At the DFT (r2SCAN) level, NbV5Fe6 in Cmmm shows an energy of formation of 0.0 eV per atom.
According to r2SCAN+rVV10, BaCdIn2Cl6 in R-3 has an energy of formation of -1.7 eV per atom.
According to DFT (r2SCAN), Y2FePdC in P4/mmm has an energy of formation of -0.5 eV per atom.
According to r2SCAN+U, BiMoF6 in R-3 has an energy of formation of -2.7 eV per atom.
At the DFT (r2SCAN) level, SrPuF5 in C2/c shows an energy of formation of -4.2 eV per atom.
At the r2SCAN+rVV10 level, BP4S3Br3 in P21/m shows an energy of formation of -0.3 eV per atom.
According to DFT (r2SCAN), CaInN in P4/nmm has an energy of formation of -0.7 eV per atom.
When MoO3 (Pnma) is measured, the formation enthalpy is -176.5 kcal/mol (291 K). At the DFT (r2SCAN) level, MoO3 in P-1 shows an energy of formation of -2.1 eV per atom.
At the DFT (r2SCAN) level, Zr3TiSn in P21/c shows an energy of formation of -0.3 eV per atom.
According to DFT (r2SCAN), Y3Mg3IrCuAl in P-6 has an energy of formation of -0.4 eV per atom.
According to r2SCAN+rVV10, ordered InI0.75Br0.25 in P2/c has an energy of formation of -0.5 eV per atom.
At the DFT (r2SCAN) level, La6AuZn2 in Fmmm shows an energy of formation of -0.3 eV per atom.
At the DFT (r2SCAN) level, YSc2InC in P4/mmm shows an energy of formation of -0.7 eV per atom.
At the r2SCAN+rVV10 level, SrGa2UCl8 in P2/m shows an energy of formation of -1.8 eV per atom.
According to r2SCAN+rVV10, KHgSb in P63/mmc has an energy of formation of -0.4 eV per atom.
According to DFT (r2SCAN), La2Fe5B4 in C2/m has an energy of formation of -0.2 eV per atom.
According to DFT (r2SCAN), CaNi4Ge in Cmmm has an energy of formation of -0.3 eV per atom.
According to DFT (r2SCAN), CaAgAl in P-6m2 has an energy of formation of -0.3 eV per atom.
At the r2SCAN+rVV10 level, Tl2US3 in P21/m shows an energy of formation of -1.1 eV per atom.
According to DFT (r2SCAN), PbCd2F8 in I-42m has an energy of formation of -2.3 eV per atom.
At the DFT (r2SCAN) level, Ti3NbB4 in Pm shows an energy of formation of -0.9 eV per atom.
According to DFT (r2SCAN), MoNi2Si3 in Pmc21 has an energy of formation of -0.5 eV per atom.
At the r2SCAN+rVV10 level, SiTe in P-3m1 shows an energy of formation of 0.1 eV per atom.
According to r2SCAN+rVV10, Cs3GaSe3 in P21/c has an energy of formation of -1.3 eV per atom.